Simulation summary

| Crystal | Space group | System | Theory | Average volume per atom [Å³/atom] |
|---|---|---|---|---|
| tetragonal Pb₂SnGeP₄ | I4̄, no. 82 | - | DFT (r2SCAN) | 25.8 |
| monoclinic La₂Ag₂O₅ | C2/m, no. 12 | biaxially strained by -1.5% in the (100) plane | DFT (r2SCAN) | 15.0 |
| LaPd4Cu | Cmmm | - | PET-OMat-S (machine-learned potential) | 18.2 |
| tetragonal Ag₂CdSiO₄ | I4̄2m, no. 121 | - | DFT (r2SCAN) | 14.1 |